Relaxed structures from a DFT study of these cases:
- a layer of atomic H on the ferromagnetic Co(0001) surface; 14.7 H atoms/nm²
- subsurface interstitial H under the ferromagnetic Co(0001) surface
- inward diffusion of H at the ferromagnetic Co(0001) surface
- outward diffusion of H at the ferromagnetic Co(0001) surface
- the transition state for diffusion of H into the ferromagnetic Co(0001) surface

They can include metastable forms, forms that only their symmetry keeps from distorting, and reference structures, such as a clean host or a free molecule. Many lattices were held, and may come from another functional. Learned potentials proposed many of the starting structures, and made any amorphous part.

A slab (54 Co and 7 H atoms, net moment 83.2 μB), relaxed in rev-vdW-DF2 with the first 18 atoms held:
61
Lattice="7.4199 0 0 -3.7099 6.4258 0 0 0 23.5" pbc="T T F"
Co 0 1.428 5.5
Co 2.473 1.428 5.5
Co 4.947 1.428 5.5
Co -1.237 3.57 5.5
Co 1.237 3.57 5.5
Co 3.71 3.57 5.5
Co -2.473 5.712 5.5
Co 0 5.712 5.5
Co 2.473 5.712 5.5
Co 1.237 0.714 7.497
Co 3.71 0.714 7.497
Co 6.183 0.714 7.497
Co 0 2.856 7.497
Co 2.473 2.856 7.497
Co 4.947 2.856 7.497
Co -1.237 4.998 7.497
Co 1.237 4.998 7.497
Co 3.71 4.998 7.497
Co 0 1.428 9.513
Co 2.474 1.428 9.513
Co 4.946 1.428 9.515
Co -1.236 3.57 9.514
Co 1.237 3.57 9.515
Co 3.71 3.569 9.513
Co -2.473 5.712 9.513
Co 0 5.712 9.514
Co 2.473 5.712 9.513
Co 1.236 0.715 11.494
Co 3.71 0.714 11.499
Co 6.184 0.714 11.499
Co 0.001 2.856 11.499
Co 2.472 2.857 11.499
Co 4.946 2.856 11.499
Co -1.236 4.997 11.495
Co 1.237 4.997 11.499
Co 3.709 4.997 11.494
Co 0 1.431 13.504
Co 2.472 1.431 13.504
Co 4.946 1.428 13.51
Co -1.234 3.569 13.504
Co 1.236 3.57 13.51
Co 3.707 3.569 13.504
Co -2.474 5.712 13.488
Co 0.002 5.71 13.504
Co 2.471 5.71 13.504
Co 1.236 0.692 15.454
Co 3.703 0.711 15.468
Co 6.189 0.711 15.468
Co -0.008 2.852 15.493
Co 2.481 2.852 15.493
Co 4.946 2.863 15.468
Co -1.256 5.009 15.454
Co 1.236 5.007 15.493
Co 3.728 5.009 15.454
H 1.236 2.122 16.402
H -1.216 2.155 16.417
H 3.688 2.155 16.417
H -0.018 4.294 16.403
H 2.49 4.294 16.402
H 1.236 6.401 16.417
H -2.474 5.712 16.46

A slab (54 Co and 7 H atoms, net moment 83.3 μB), relaxed in rev-vdW-DF2 with the first 18 atoms held:
61
Lattice="7.4199 0 0 -3.7099 6.4258 0 0 0 23.5" pbc="T T F"
Co 0 1.428 5.5
Co 2.473 1.428 5.5
Co 4.947 1.428 5.5
Co -1.237 3.57 5.5
Co 1.237 3.57 5.5
Co 3.71 3.57 5.5
Co -2.473 5.712 5.5
Co 0 5.712 5.5
Co 2.473 5.712 5.5
Co 1.237 0.714 7.497
Co 3.71 0.714 7.497
Co 6.183 0.714 7.497
Co 0 2.856 7.497
Co 2.473 2.856 7.497
Co 4.947 2.856 7.497
Co -1.237 4.998 7.497
Co 1.237 4.998 7.497
Co 3.71 4.998 7.497
Co -0.001 1.427 9.513
Co 2.474 1.427 9.513
Co 4.946 1.428 9.514
Co -1.237 3.57 9.513
Co 1.237 3.571 9.513
Co 3.71 3.57 9.513
Co -2.473 5.712 9.513
Co 0 5.712 9.514
Co 2.473 5.712 9.514
Co 1.236 0.715 11.496
Co 3.71 0.714 11.5
Co 6.183 0.714 11.5
Co 0.001 2.855 11.496
Co 2.472 2.855 11.496
Co 4.946 2.855 11.497
Co -1.236 4.998 11.497
Co 1.237 4.998 11.5
Co 3.709 4.998 11.496
Co -0.002 1.427 13.502
Co 2.475 1.427 13.502
Co 4.946 1.425 13.513
Co -1.236 3.57 13.499
Co 1.236 3.572 13.502
Co 3.709 3.57 13.499
Co -2.474 5.712 13.499
Co 0.002 5.713 13.513
Co 2.471 5.713 13.513
Co 1.236 0.722 15.454
Co 3.7 0.72 15.502
Co 6.193 0.719 15.502
Co 0.007 2.852 15.454
Co 2.466 2.852 15.454
Co 4.946 2.873 15.459
Co -1.252 4.989 15.46
Co 1.236 4.986 15.501
Co 3.725 4.989 15.459
H 0.022 0.012 16.407
H 2.451 0.012 16.407
H 4.946 0 16.411
H -1.215 2.155 16.407
H 3.688 2.155 16.407
H -0.001 4.258 16.407
H 2.474 4.259 16.407

A slab (54 Co and 7 H atoms, net moment 83.5 μB), relaxed in rev-vdW-DF2 with the first 18 atoms held:
61
Lattice="7.4199 0 0 -3.7099 6.4258 0 0 0 23.5" pbc="T T F"
Co 0 1.428 5.5
Co 2.473 1.428 5.5
Co 4.947 1.428 5.5
Co -1.237 3.57 5.5
Co 1.237 3.57 5.5
Co 3.71 3.57 5.5
Co -2.473 5.712 5.5
Co 0 5.712 5.5
Co 2.473 5.712 5.5
Co 1.237 0.714 7.497
Co 3.71 0.714 7.497
Co 6.183 0.714 7.497
Co 0 2.856 7.497
Co 2.473 2.856 7.497
Co 4.947 2.856 7.497
Co -1.237 4.998 7.497
Co 1.237 4.998 7.497
Co 3.71 4.998 7.497
Co 0.001 1.429 9.512
Co 2.472 1.429 9.512
Co 4.947 1.429 9.513
Co -1.236 3.57 9.514
Co 1.237 3.569 9.512
Co 3.71 3.57 9.514
Co -2.473 5.712 9.514
Co -0.001 5.711 9.513
Co 2.474 5.711 9.513
Co 1.237 0.713 11.498
Co 3.709 0.715 11.496
Co 6.185 0.714 11.495
Co -0.001 2.856 11.498
Co 2.475 2.856 11.498
Co 4.947 2.859 11.502
Co -1.239 4.996 11.502
Co 1.237 4.996 11.496
Co 3.713 4.997 11.501
Co 0.003 1.429 13.501
Co 2.471 1.429 13.501
Co 4.947 1.429 13.497
Co -1.233 3.568 13.512
Co 1.237 3.567 13.501
Co 3.707 3.568 13.512
Co -2.473 5.716 13.512
Co 0 5.711 13.497
Co 2.474 5.711 13.498
Co 3.721 0.708 15.444
Co 6.173 0.708 15.445
Co 1.237 5.01 15.445
Co 1.237 0.709 15.508
Co -0.003 2.858 15.508
Co 2.478 2.858 15.508
Co 4.947 2.851 15.477
Co -1.231 5 15.478
Co 3.706 5 15.478
H 4.947 0 16.428
H -0.017 1.418 16.422
H 2.491 1.418 16.422
H -1.211 3.555 16.435
H 1.237 3.59 16.422
H 3.686 3.555 16.435
H -2.473 5.74 16.435

A slab (54 Co and 7 H atoms, net moment 83.2 μB), relaxed in rev-vdW-DF2 with the first 18 atoms held:
61
Lattice="7.4199 0 0 -3.7099 6.4258 0 0 0 23.5" pbc="T T F"
Co 0 1.428 5.5
Co 2.473 1.428 5.5
Co 4.947 1.428 5.5
Co -1.237 3.57 5.5
Co 1.237 3.57 5.5
Co 3.71 3.57 5.5
Co -2.473 5.712 5.5
Co 0 5.712 5.5
Co 2.473 5.712 5.5
Co 1.237 0.714 7.497
Co 3.71 0.714 7.497
Co 6.183 0.714 7.497
Co 0 2.856 7.497
Co 2.473 2.856 7.497
Co 4.947 2.856 7.497
Co -1.237 4.998 7.497
Co 1.237 4.998 7.497
Co 3.71 4.998 7.497
Co -0.001 1.427 9.515
Co 2.472 1.428 9.513
Co 4.948 1.427 9.514
Co -1.235 3.569 9.512
Co 1.237 3.57 9.514
Co 3.709 3.571 9.513
Co -2.473 5.712 9.514
Co 0.001 5.711 9.512
Co 2.473 5.713 9.515
Co 1.235 0.713 11.499
Co 3.706 0.715 11.493
Co 6.184 0.714 11.503
Co 0.004 2.852 11.5
Co 2.474 2.855 11.499
Co 4.944 2.858 11.493
Co -1.237 4.998 11.494
Co 1.242 4.996 11.5
Co 3.71 5 11.499
Co 0.001 1.425 13.521
Co 2.461 1.426 13.501
Co 4.937 1.433 13.491
Co -1.229 3.561 13.492
Co 1.236 3.57 13.517
Co 3.706 3.582 13.501
Co -2.471 5.711 13.501
Co 0.012 5.71 13.491
Co 2.476 5.713 13.521
Co 3.686 0.722 15.423
Co 4.928 2.873 15.423
Co -1.206 4.981 15.426
Co 1.247 0.683 15.513
Co 6.122 0.749 15.488
Co 2.496 2.843 15.453
Co 0.003 2.851 15.511
Co 1.243 4.998 15.511
Co 3.742 5.005 15.513
H 4.918 0.019 16.417
H 7.301 0.067 16.391
H 1.297 2.108 16.418
H 6.153 2.157 16.418
H 2.532 4.249 16.418
H -0.009 4.29 16.431
H -2.296 5.602 16.469

A slab (54 Co and 7 H atoms, net moment 83.3 μB), relaxed in rev-vdW-DF2 with the first 18 atoms held:
61
Lattice="7.4199 0 0 -3.7099 6.4258 0 0 0 23.5" pbc="T T F"
Co 0 1.428 5.5
Co 2.473 1.428 5.5
Co 4.947 1.428 5.5
Co -1.237 3.57 5.5
Co 1.237 3.57 5.5
Co 3.71 3.57 5.5
Co -2.473 5.712 5.5
Co 0 5.712 5.5
Co 2.473 5.712 5.5
Co 1.237 0.714 7.497
Co 3.71 0.714 7.497
Co 6.183 0.714 7.497
Co 0 2.856 7.497
Co 2.473 2.856 7.497
Co 4.947 2.856 7.497
Co -1.237 4.998 7.497
Co 1.237 4.998 7.497
Co 3.71 4.998 7.497
Co 0.001 1.429 9.514
Co 2.473 1.427 9.513
Co 4.947 1.428 9.514
Co -1.235 3.571 9.513
Co 1.235 3.57 9.515
Co 3.709 3.57 9.511
Co -2.472 5.712 9.514
Co 0 5.712 9.515
Co 2.472 5.712 9.513
Co 1.235 0.713 11.499
Co 3.71 0.714 11.5
Co 6.188 0.715 11.497
Co -0.002 2.854 11.504
Co 2.469 2.854 11.494
Co 4.95 2.859 11.492
Co -1.238 5 11.5
Co 1.235 4.997 11.5
Co 3.71 5 11.494
Co 0.006 1.429 13.517
Co 2.469 1.423 13.504
Co 4.956 1.434 13.489
Co -1.233 3.58 13.515
Co 1.233 3.57 13.515
Co 3.704 3.564 13.48
Co -2.477 5.712 13.502
Co -0.004 5.709 13.517
Co 2.462 5.713 13.497
Co 3.748 0.752 15.441
Co 4.931 2.872 15.424
Co 3.682 4.974 15.422
Co 1.239 0.689 15.519
Co 6.188 0.716 15.463
Co 2.483 2.841 15.454
Co -0.016 2.854 15.509
Co -1.268 5.017 15.524
Co 1.234 4.997 15.51
H 4.965 0.015 16.413
H 2.573 0.112 16.404
H 1.223 2.12 16.415
H 6.172 2.144 16.409
H -0.029 4.271 16.431
H 2.51 4.269 16.418
H -2.677 5.631 16.469

A slab (54 Co and 7 H atoms, net moment 83.2 μB), relaxed in rev-vdW-DF2 with the first 18 atoms held:
61
Lattice="7.4199 0 0 -3.7099 6.4258 0 0 0 23.5" pbc="T T F"
Co 0 1.428 5.5
Co 2.473 1.428 5.5
Co 4.947 1.428 5.5
Co -1.237 3.57 5.5
Co 1.237 3.57 5.5
Co 3.71 3.57 5.5
Co -2.473 5.712 5.5
Co 0 5.712 5.5
Co 2.473 5.712 5.5
Co 1.237 0.714 7.497
Co 3.71 0.714 7.497
Co 6.183 0.714 7.497
Co 0 2.856 7.497
Co 2.473 2.856 7.497
Co 4.947 2.856 7.497
Co -1.237 4.998 7.497
Co 1.237 4.998 7.497
Co 3.71 4.998 7.497
Co 0 1.428 9.514
Co 2.473 1.428 9.512
Co 4.948 1.428 9.513
Co -1.236 3.569 9.514
Co 1.236 3.57 9.515
Co 3.71 3.57 9.513
Co -2.473 5.711 9.513
Co 0.001 5.711 9.513
Co 2.473 5.712 9.515
Co 1.235 0.713 11.496
Co 3.71 0.714 11.492
Co 6.184 0.712 11.5
Co 0.002 2.855 11.501
Co 2.473 2.857 11.496
Co 4.947 2.856 11.497
Co -1.237 4.997 11.497
Co 1.238 4.998 11.501
Co 3.709 4.998 11.499
Co -0.003 1.429 13.514
Co 2.469 1.43 13.488
Co 4.949 1.429 13.5
Co -1.233 3.568 13.51
Co 1.234 3.572 13.514
Co 3.71 3.572 13.499
Co -2.476 5.71 13.5
Co 0 5.709 13.5
Co 2.471 5.713 13.513
Co 3.69 0.725 15.419
Co 1.258 0.707 15.451
Co 6.168 0.721 15.503
Co 2.49 2.84 15.45
Co 4.934 2.85 15.459
Co 0.005 2.853 15.515
Co -1.238 5.011 15.459
Co 1.223 5.006 15.504
Co 3.717 4.993 15.49
H 4.917 0.017 16.412
H 1.292 2.11 16.409
H 6.16 2.133 16.424
H -0.004 4.308 16.424
H 2.493 4.274 16.396
H 4.923 4.297 16.409
H -3.692 6.413 16.396

A slab (54 Co and 7 H atoms, net moment 83.4 μB), relaxed in rev-vdW-DF2 with the first 18 atoms held:
61
Lattice="7.4199 0 0 -3.7099 6.4258 0 0 0 23.5" pbc="T T F"
Co 0 1.428 5.5
Co 2.473 1.428 5.5
Co 4.947 1.428 5.5
Co -1.237 3.57 5.5
Co 1.237 3.57 5.5
Co 3.71 3.57 5.5
Co -2.473 5.712 5.5
Co 0 5.712 5.5
Co 2.473 5.712 5.5
Co 1.237 0.714 7.497
Co 3.71 0.714 7.497
Co 6.183 0.714 7.497
Co 0 2.856 7.497
Co 2.473 2.856 7.497
Co 4.947 2.856 7.497
Co -1.237 4.998 7.497
Co 1.237 4.998 7.497
Co 3.71 4.998 7.497
Co 0 1.429 9.511
Co 2.474 1.43 9.511
Co 4.946 1.43 9.513
Co -1.237 3.57 9.513
Co 1.238 3.571 9.515
Co 3.71 3.571 9.516
Co -2.473 5.71 9.513
Co 0.001 5.71 9.516
Co 2.473 5.71 9.514
Co 1.242 0.71 11.491
Co 3.71 0.713 11.496
Co 6.177 0.709 11.494
Co 0.002 2.861 11.495
Co 2.472 2.858 11.498
Co 4.946 2.858 11.499
Co -1.237 4.996 11.5
Co 1.24 4.995 11.507
Co 3.709 5.001 11.5
Co -0.003 1.425 13.421
Co 2.474 1.431 13.497
Co 4.943 1.428 13.508
Co -1.23 3.569 13.519
Co 1.23 3.571 13.532
Co 3.705 3.578 13.498
Co -2.467 5.711 13.504
Co 0 5.709 13.517
Co 2.463 5.714 13.528
H -0.011 1.388 15.057
Co 3.696 0.723 15.445
Co 4.919 2.872 15.442
Co 1.344 0.662 15.525
Co 2.499 2.855 15.462
Co -1.251 4.996 15.483
Co 1.23 5 15.533
Co 3.725 5.008 15.466
Co 6.068 0.696 15.564
Co -0.012 2.903 15.603
H 2.521 4.285 16.418
H 1.32 2.113 16.45
H 6.129 2.171 16.473
H -0.027 4.297 16.497
H -2.476 5.696 16.503
H 1.184 6.412 16.504

A slab (54 Co and 7 H atoms, net moment 83.3 μB), relaxed in rev-vdW-DF2 with the first 18 atoms held:
61
Lattice="7.4199 0 0 -3.7099 6.4258 0 0 0 23.5" pbc="T T F"
Co 0 1.428 5.5
Co 2.473 1.428 5.5
Co 4.947 1.428 5.5
Co -1.237 3.57 5.5
Co 1.237 3.57 5.5
Co 3.71 3.57 5.5
Co -2.473 5.712 5.5
Co 0 5.712 5.5
Co 2.473 5.712 5.5
Co 1.237 0.714 7.497
Co 3.71 0.714 7.497
Co 6.183 0.714 7.497
Co 0 2.856 7.497
Co 2.473 2.856 7.497
Co 4.947 2.856 7.497
Co -1.237 4.998 7.497
Co 1.237 4.998 7.497
Co 3.71 4.998 7.497
Co 0.002 1.427 9.515
Co 2.471 1.427 9.514
Co 4.947 1.427 9.513
Co -1.235 3.57 9.512
Co 1.236 3.57 9.517
Co 3.709 3.57 9.511
Co -2.473 5.714 9.514
Co 0.001 5.711 9.516
Co 2.473 5.712 9.516
Co 1.235 0.714 11.504
Co 3.707 0.718 11.495
Co 6.187 0.719 11.499
Co -0.003 2.85 11.497
Co 2.476 2.852 11.494
Co 4.947 2.857 11.496
Co -1.243 4.997 11.494
Co 1.238 4.997 11.504
Co 3.716 4.998 11.494
Co -0.006 1.435 13.536
Co 2.473 1.431 13.516
Co 4.945 1.432 13.512
Co 1.233 3.505 13.486
Co -1.236 3.57 13.518
Co 3.709 3.572 13.506
Co -2.473 5.708 13.515
Co -0.053 5.74 13.482
Co 2.527 5.746 13.484
H 1.241 4.996 14.134
Co 4.931 2.863 15.448
Co 1.24 0.701 15.471
Co 3.699 0.732 15.464
Co 6.171 0.727 15.505
Co 2.499 2.847 15.482
Co -0.013 2.853 15.54
Co -1.259 5.005 15.496
Co 3.732 5.001 15.489
Co 1.238 5.014 15.715
H 1.262 2.105 16.425
H 6.173 2.154 16.446
H 4.94 0.032 16.522
H -0.041 4.287 16.511
H 2.542 4.271 16.496
H -2.477 5.729 16.486

A slab (54 Co and 7 H atoms, net moment 83.3 μB), relaxed in rev-vdW-DF2 with the first 18 atoms held:
61
Lattice="7.4199 0 0 -3.7099 6.4258 0 0 0 23.5" pbc="T T F"
Co 0 1.428 5.5
Co 2.473 1.428 5.5
Co 4.947 1.428 5.5
Co -1.237 3.57 5.5
Co 1.237 3.57 5.5
Co 3.71 3.57 5.5
Co -2.473 5.712 5.5
Co 0 5.712 5.5
Co 2.473 5.712 5.5
Co 1.237 0.714 7.497
Co 3.71 0.714 7.497
Co 6.183 0.714 7.497
Co 0 2.856 7.497
Co 2.473 2.856 7.497
Co 4.947 2.856 7.497
Co -1.237 4.998 7.497
Co 1.237 4.998 7.497
Co 3.71 4.998 7.497
Co -0.001 1.428 9.513
Co 2.474 1.428 9.511
Co 4.947 1.426 9.515
Co -1.236 3.569 9.513
Co 1.236 3.57 9.514
Co 3.71 3.57 9.511
Co -2.473 5.711 9.512
Co 0.001 5.711 9.515
Co 2.472 5.712 9.516
Co 1.235 0.717 11.496
Co 3.71 0.713 11.497
Co 6.185 0.713 11.501
Co 0.003 2.854 11.503
Co 2.472 2.855 11.498
Co 4.947 2.853 11.495
Co -1.235 4.999 11.495
Co 1.238 4.996 11.5
Co 3.708 4.999 11.494
Co 0 1.433 13.519
Co 2.467 1.431 13.502
Co 4.947 1.421 13.507
Co -1.207 3.555 13.491
Co 1.234 3.57 13.526
Co 3.681 3.558 13.482
Co -2.474 5.746 13.475
Co 0.008 5.707 13.512
Co 2.464 5.713 13.515
H -2.476 4.291 14.555
Co 3.696 0.722 15.446
Co 1.239 0.713 15.477
Co 6.171 0.718 15.49
Co -0.003 2.85 15.53
Co 2.486 2.841 15.474
Co 4.923 2.807 15.47
Co -1.225 5.037 15.499
Co 1.237 5.007 15.53
Co 3.695 5.032 15.491
H 4.938 0.002 16.435
H 1.264 2.109 16.438
H 6.175 2.137 16.448
H -0.02 4.305 16.447
H 2.519 4.283 16.436
H -2.479 5.725 16.477

A slab (54 Co and 7 H atoms, net moment 83.3 μB), relaxed in rev-vdW-DF2 with the first 18 atoms held:
61
Lattice="7.4199 0 0 -3.7099 6.4258 0 0 0 23.5" pbc="T T F"
Co 0 1.428 5.5
Co 2.473 1.428 5.5
Co 4.947 1.428 5.5
Co -1.237 3.57 5.5
Co 1.237 3.57 5.5
Co 3.71 3.57 5.5
Co -2.473 5.712 5.5
Co 0 5.712 5.5
Co 2.473 5.712 5.5
Co 1.237 0.714 7.497
Co 3.71 0.714 7.497
Co 6.183 0.714 7.497
Co 0 2.856 7.497
Co 2.473 2.856 7.497
Co 4.947 2.856 7.497
Co -1.237 4.998 7.497
Co 1.237 4.998 7.497
Co 3.71 4.998 7.497
Co 0 1.428 9.515
Co 2.478 1.43 9.51
Co 4.941 1.43 9.512
Co -1.24 3.573 9.511
Co 1.24 3.574 9.513
Co 3.71 3.57 9.517
Co -2.472 5.706 9.51
Co 0.001 5.711 9.52
Co 2.471 5.706 9.511
Co 1.303 0.675 11.477
Co 3.71 0.715 11.508
Co 6.117 0.675 11.482
Co 0.001 2.931 11.483
Co 2.477 2.859 11.508
Co 4.941 2.859 11.508
Co -1.239 4.997 11.508
Co 1.24 4.996 11.513
Co 3.709 4.994 11.508
H 0.001 1.426 12.041
Co 2.473 1.43 13.523
Co 4.94 1.429 13.529
Co -1.237 3.574 13.535
Co 1.236 3.576 13.546
Co 3.706 3.573 13.517
Co -2.472 5.708 13.521
Co 0.001 5.709 13.528
Co 2.466 5.708 13.541
Co -0.005 1.432 13.64
Co 1.249 0.691 15.511
Co 3.696 0.725 15.464
Co 6.159 0.718 15.529
Co 2.492 2.846 15.482
Co 4.928 2.862 15.463
Co -1.255 5.006 15.494
Co 1.233 5.008 15.545
Co 3.725 5.004 15.487
Co -0.01 2.858 15.562
H 1.269 2.109 16.449
H 2.516 4.28 16.438
H 6.171 2.151 16.465
H -0.023 4.309 16.466
H -2.476 5.697 16.504
H 1.212 6.422 16.47

A slab (54 Co and 7 H atoms, net moment 83 μB), relaxed in rev-vdW-DF2 with the first 18 atoms held:
61
Lattice="7.4199 0 0 -3.7099 6.4258 0 0 0 23.5" pbc="T T F"
Co 0 1.428 5.5
Co 2.473 1.428 5.5
Co 4.947 1.428 5.5
Co -1.237 3.57 5.5
Co 1.237 3.57 5.5
Co 3.71 3.57 5.5
Co -2.473 5.712 5.5
Co 0 5.712 5.5
Co 2.473 5.712 5.5
Co 1.237 0.714 7.497
Co 3.71 0.714 7.497
Co 6.183 0.714 7.497
Co 0 2.856 7.497
Co 2.473 2.856 7.497
Co 4.947 2.856 7.497
Co -1.237 4.998 7.497
Co 1.237 4.998 7.497
Co 3.71 4.998 7.497
Co 2.473 1.428 9.427
Co -0.005 1.429 9.52
Co 4.952 1.428 9.52
Co -1.236 3.569 9.524
Co 1.233 3.574 9.521
Co 3.712 3.574 9.519
Co -2.475 5.707 9.519
Co 0.003 5.707 9.519
Co 2.473 5.712 9.521
H 2.474 1.428 11.029
Co 6.185 0.714 11.515
Co -0.003 2.858 11.518
Co 4.952 2.86 11.515
Co -1.236 4.992 11.515
Co 1.238 4.996 11.514
Co 3.711 4.998 11.51
Co 1.163 0.672 11.551
Co 3.783 0.671 11.552
Co 2.472 2.941 11.552
Co -0.006 1.434 13.546
Co 2.472 1.429 13.52
Co 4.954 1.431 13.537
Co -1.231 3.569 13.54
Co 3.715 3.577 13.531
Co -2.472 5.704 13.527
Co 0.005 5.701 13.542
Co 2.471 5.712 13.538
Co 1.231 3.575 13.553
Co 1.241 0.697 15.485
Co 3.699 0.725 15.463
Co 6.172 0.72 15.511
Co 2.495 2.844 15.483
Co -0.006 2.851 15.549
Co 4.933 2.862 15.474
Co -1.253 5.007 15.502
Co 1.24 5.007 15.547
Co 3.727 5.006 15.491
H 1.27 2.103 16.441
H 2.522 4.272 16.441
H 4.936 0.004 16.456
H 6.179 2.146 16.459
H -0.017 4.296 16.456
H -2.474 5.719 16.496

A slab (54 Co and 7 H atoms, net moment 83.4 μB), relaxed in rev-vdW-DF2 with the first 18 atoms held:
61
Lattice="7.4199 0 0 -3.7099 6.4258 0 0 0 23.5" pbc="T T F"
Co 0 1.428 5.5
Co 2.473 1.428 5.5
Co 4.947 1.428 5.5
Co -1.237 3.57 5.5
Co 1.237 3.57 5.5
Co 3.71 3.57 5.5
Co -2.473 5.712 5.5
Co 0 5.712 5.5
Co 2.473 5.712 5.5
Co 1.237 0.714 7.497
Co 3.71 0.714 7.497
Co 6.183 0.714 7.497
Co 0 2.856 7.497
Co 2.473 2.856 7.497
Co 4.947 2.856 7.497
Co -1.237 4.998 7.497
Co 1.237 4.998 7.497
Co 3.71 4.998 7.497
Co 0 1.428 9.516
Co 2.473 1.428 9.515
Co 4.947 1.424 9.515
Co -1.233 3.568 9.512
Co 1.236 3.57 9.517
Co 3.708 3.569 9.511
Co -2.473 5.714 9.512
Co 0.003 5.712 9.514
Co 2.471 5.712 9.515
Co 1.236 0.72 11.498
Co 3.711 0.713 11.503
Co 6.184 0.713 11.508
Co 4.948 2.825 11.482
Co 0.007 2.851 11.503
Co 2.468 2.853 11.498
Co -1.209 5.012 11.482
Co 1.238 4.998 11.507
Co 3.684 5.013 11.483
H -2.473 4.283 12.496
Co -0.001 1.431 13.524
Co 2.469 1.429 13.508
Co 4.947 1.422 13.521
Co -1.204 3.555 13.544
Co 1.235 3.57 13.531
Co 3.68 3.558 13.532
Co -2.473 5.743 13.528
Co 0.009 5.71 13.526
Co 2.464 5.715 13.53
Co 1.238 0.699 15.48
Co 3.697 0.726 15.455
Co 6.17 0.721 15.495
Co -0.007 2.85 15.535
Co 2.49 2.842 15.478
Co 4.929 2.858 15.464
Co -1.253 5.01 15.491
Co 1.236 5.006 15.531
Co 3.723 5.006 15.485
H 4.938 0.002 16.442
H -1.24 2.147 16.447
H 1.265 2.103 16.442
H -0.019 4.293 16.444
H 2.517 4.273 16.432
H -2.477 5.718 16.487

A slab (54 Co and 7 H atoms, net moment 83.3 μB), relaxed in rev-vdW-DF2 with the first 18 atoms held:
61
Lattice="7.4199 0 0 -3.7099 6.4258 0 0 0 23.5" pbc="T T F"
Co 0 1.428 5.5
Co 2.473 1.428 5.5
Co 4.947 1.428 5.5
Co -1.237 3.57 5.5
Co 1.237 3.57 5.5
Co 3.71 3.57 5.5
Co -2.473 5.712 5.5
Co 0 5.712 5.5
Co 2.473 5.712 5.5
Co 1.237 0.714 7.497
Co 3.71 0.714 7.497
Co 6.183 0.714 7.497
Co 0 2.856 7.497
Co 2.473 2.856 7.497
Co 4.947 2.856 7.497
Co -1.237 4.998 7.497
Co 1.237 4.998 7.497
Co 3.71 4.998 7.497
Co -0.001 1.43 9.513
Co 2.473 1.428 9.511
Co 4.948 1.428 9.513
Co -1.236 3.57 9.515
Co 1.235 3.57 9.515
Co 3.71 3.57 9.512
Co -2.473 5.711 9.513
Co 0 5.71 9.513
Co 2.473 5.712 9.515
Co 1.232 0.713 11.496
Co 3.714 0.709 11.494
Co 6.186 0.713 11.501
Co 0 2.856 11.501
Co 2.471 2.861 11.495
Co 4.945 2.857 11.497
Co -1.238 4.999 11.498
Co 1.238 4.996 11.503
Co 3.71 4.998 11.498
Co 2.477 1.427 13.435
Co -0.004 1.434 13.514
Co 4.953 1.427 13.504
Co -1.235 3.573 13.509
Co 1.235 3.571 13.526
Co 3.704 3.575 13.504
Co -2.478 5.714 13.503
Co 0.007 5.703 13.514
Co 2.472 5.713 13.52
H 2.489 1.402 15.088
Co 4.929 2.864 15.437
Co 1.14 0.664 15.529
Co 3.812 0.659 15.488
Co 6.181 0.72 15.491
Co -0.03 2.865 15.515
Co 2.479 2.927 15.526
Co -1.26 5.006 15.466
Co 1.244 4.997 15.533
Co 3.724 5 15.477
H 1.191 2.142 16.436
H 6.171 2.148 16.43
H -0.03 4.302 16.429
H 2.53 4.298 16.485
H -2.478 5.695 16.506
H 1.281 6.403 16.497

A slab (54 Co and 7 H atoms, net moment 83.2 μB), relaxed in rev-vdW-DF2 with the first 18 atoms held:
61
Lattice="7.4199 0 0 -3.7099 6.4258 0 0 0 23.5" pbc="T T F"
Co 0 1.428 5.5
Co 2.473 1.428 5.5
Co 4.947 1.428 5.5
Co -1.237 3.57 5.5
Co 1.237 3.57 5.5
Co 3.71 3.57 5.5
Co -2.473 5.712 5.5
Co 0 5.712 5.5
Co 2.473 5.712 5.5
Co 1.237 0.714 7.497
Co 3.71 0.714 7.497
Co 6.183 0.714 7.497
Co 0 2.856 7.497
Co 2.473 2.856 7.497
Co 4.947 2.856 7.497
Co -1.237 4.998 7.497
Co 1.237 4.998 7.497
Co 3.71 4.998 7.497
Co 0 1.429 9.513
Co 2.474 1.428 9.515
Co 4.946 1.427 9.514
Co -1.236 3.569 9.513
Co 1.236 3.57 9.514
Co 3.709 3.569 9.513
Co -2.472 5.712 9.511
Co 0.001 5.711 9.514
Co 2.472 5.711 9.513
Co 1.237 0.715 11.496
Co 3.708 0.712 11.498
Co 6.183 0.715 11.497
Co 0.001 2.857 11.503
Co 2.471 2.856 11.498
Co 4.948 2.856 11.494
Co -1.236 4.997 11.5
Co 1.237 4.996 11.505
Co 3.71 4.997 11.492
Co 2.478 1.431 13.507
Co 4.938 1.428 13.504
Co -0.002 1.463 13.487
Co -1.233 3.571 13.512
Co 1.235 3.574 13.528
Co 3.708 3.565 13.496
Co -2.446 5.699 13.483
Co 0.004 5.709 13.524
Co 2.447 5.699 13.492
H -0.003 0.029 14.59
Co 4.93 2.861 15.439
Co 1.273 0.728 15.489
Co 3.705 0.725 15.485
Co 6.138 0.742 15.5
Co -0.011 2.864 15.527
Co 2.498 2.852 15.477
Co 3.739 4.949 15.457
Co -1.245 4.988 15.481
Co 1.252 4.999 15.542
H 1.247 2.123 16.426
H 6.168 2.153 16.442
H -0.016 4.275 16.446
H 2.54 4.267 16.444
H -1.283 6.423 16.442
H 4.957 0.023 16.456
